Calculated properties

breakdown of HCOOH* into HCO* and OH* on an Mo(110) surface carrying a preadsorbed O layer of 10.7 atoms per nm², slab area 1.12 × 10⁻¹⁴ cm² per cell / harmonic transition-state theory on r2SCAN+rVV10//rev-vdW-DF2 (remark: the same calculation in rev-vdW-DF2 missed its lab check on clean surfaces' barriers; the layer rearranges into a lower form than its reference; the layer has a lower arrangement that the search missed; the barrier may be far too high, as the path may not begin at the reactant's lowest pose; counts from the reactant's rearranged layer; the top may be too high, as its layer is in a higher form than the reactant's) / log10 of the forward rate constant in s⁻¹ (200 °C) 3.7 / log10 of the forward rate constant in s⁻¹ (300 °C) 5.3 / log10 of the forward rate constant in s⁻¹ (400 °C) 6.3